Sc₄N₂Se₃ (#12) by HSE → minimum interatomic distance 1.984 angstrom
YPt₄Ge(001) surface (#51), t_film = 20.5 Å by HISS (remark: doubtful: it includes the strain energy of another functional's geometry) → surface energy γ 0.98 J/m²
B2NP (Pmc21), Te substituting for P, 1 in 16 by GGA-PBEsol (remark: doubtful: the cell isn't fully relaxed) → ΔE_sub 5.40 eV
V₈Au(110) surface (#139), t_film = 12.5 Å by GGA-PBEsol → surface energy γ 3.28 J/m²
NaTaBr₆ (#12), atomically thin sheet, 2L by HISS+SOC → electron affinity (EA) 4.77 eV
InAl₂BAs₄(11-20) surface (#160), t_film = 7.9 Å by GGA-PBEsol → VBM depth below vacuum 5.02 eV
CdZn₇S₈ (#6), point defect Se_S (site 6 of 8), on 1 of 16 sublattice sites by HSE → ΔE_sub 0.28 eV
YGe (Pnma) by r²SCAN → density of states N(E) averaged over approximately E_F ± 0.2 eV 0.421 states/eV per atom
Sr₃NBi (#194) by GGA-PBEsol → V/N 28.6 Å³ per atom
CoPTe(100) surface (#29), t_film = 8.7 Å by r²SCAN → VBM depth below vacuum 4.71 eV
WMo₇ (#123), neutral point defect V_Mo (site 1 of 4), 32-atom simulation cell by GGA-PBEsol (remark: doubtful) → density of states N(E) averaged over approximately E_F ± 0.4 eV 0.608 states/eV per atom
Sr2HgAsSb (Cmc21), (110) surface, 8.8 Å film by HSEsol → electron affinity (EA) 2.12 eV